[RPBE at r2SCAN's lattice] wurtzite AlN [P6_3mc, No. 186], Ti–Si complex (Ti_Al–Si_Al), charge 0, C1 symmetry: mean Si–N distance (defect Si to 3 N neighbours) = 1.763 Å